Simulation summary

According to ωB97X-D3(BJ), gaseous SnEt3Cl⁺ (doublet, cation of: chlorotriethyltin) has a ZPE correction of 5.324 eV.
According to ωB97X-D3(BJ), gaseous ZrCl(NMe2)2⁺ (singlet, cation of: chlorobis(dimethylamido)zirconium) has a ZPE correction of 4.531 eV.
At the ωB97X-D3(BJ) level, gaseous P(NMe2)⁺ (doublet, cation of: (dimethylamido)phosphorus) shows a ZPE correction of 2.283 eV.
At the ωB97X-D3(BJ) level, gaseous B(OMe)3 (name: trimethoxyborane) shows a ZPE correction of 3.650 eV.
According to ωB97X-D3(BJ), gaseous Co(CO)2(NO)(OH2)⁺ (doublet, cation of: aquadicarbonyl(nitrosyl)cobalt) has a ZPE correction of 1.273 eV.
According to ωB97X-D3(BJ), gaseous ZrCl2(OiPr)⁺ (singlet, cation of: dichloro(isopropoxo)zirconium) has a ZPE correction of 2.764 eV.
According to ωB97X-D3(BJ), gaseous RuBr⁺ (quintet, cation of: ruthenium monobromide) has a ZPE correction of 0.021 eV and a vibrational frequency (harmonic) of 341 cm^-1.
At the ωB97X-D3(BJ) level, gaseous InF3(OMe2)⁺ (doublet, in loosely held pieces, cation of: (dimethyl ether)trifluoroindium) shows a ZPE correction of 2.263 eV.
At the ωB97X-D3(BJ) level, gaseous Al(OiPr)2⁻ (singlet, anion of: diisopropoxoaluminium) shows a ZPE correction of 5.330 eV.
At the ωB97X-D3(BJ) level, gaseous HfF(NMe2)3⁺ (doublet, cation of: tris(dimethylamido)fluorohafnium) shows a ZPE correction of 6.723 eV.
According to ωB97X-D3(BJ), gaseous IrCl3Br⁻ (triplet, anion of: bromotrichloroiridium) has a ZPE correction of 0.120 eV, a min. harmonic vib. freq. of 20 cm^-1 and a highest normal-mode frequency (harmonic) of 367 cm^-1.
According to ωB97X-D3(BJ), gaseous ZnEt(OSiH3)⁻ (doublet, anion of: ethyl(siloxo)zinc) has a ZPE correction of 2.498 eV.